Computed values

At the HSE06 hybrid DFT level, rhombohedral AuLiBr$_{2}$ in R$\bar{3}$m, #166 shows a calculated energy gap of 3.76 eV. According to DFT (PBEsol), the (100) surface plane of monoclinic Cs$_{5}$F$_{4}$Cl in C2/m, #12 (12.5 Å thick film) has a calculated energy gap of 3.99 eV. According to HSE06 hybrid DFT, tetragonal PtCo in I4$_{1}$/amd, #141 has a calculated energy gap of 0.00 eV. Experiment gives PtCo (phase not stated) a band gap of 0 eV (metallic, no gap). At the HSEsol+SOC level, tetragonal ordered Ta$_{0.5}$Nb$_{0.5}$Mo in P4/mmm, #123 shows a calculated energy gap of 0.00 eV. At the HSE06 hybrid DFT level, TaNb4Mn5 in P4/mmm shows a calculated energy gap of 0.00 eV. According to r²SCAN0, HfSeH2 in R3m has a calculated energy gap of 1.84 eV. According to DFT-LDA, the (100) surface of SrMg2Rh2 in P4/mbm (11.6 Å film) has a calculated energy gap of 0.00 eV. According to HSE06 hybrid DFT, the (100) surface plane of monoclinic FeYF$_{6}$ in C2/m, #12 (13.1 Å thick film) has a calculated energy gap of 3.30 eV. At the HSE06 hybrid DFT level, cubic Rh$_{4}$Zr$_{4}$SbAs$_{3}$ in P$\bar{4}$3m, #215 shows a calculated energy gap of 1.65 eV. According to HSE06 hybrid DFT, Ba2SnTeS6 in Pmn21 has a calculated energy gap of 1.23 eV. At the HSE06 hybrid DFT level, the (100) surface plane of tetragonal Sn$_{2}$Ti$_{2}$Sc$_{2}$O in I4/mmm, #139 (8.2 Å thick film) shows a calculated energy gap of 0.00 eV. According to HSE06 hybrid DFT, the (10$\bar{1}$0) surface plane of hexagonal NiScLaP$_{2}$ in P6$_{3}$mc, #186 (6.9 Å thick film) has a calculated energy gap of 0.00 eV.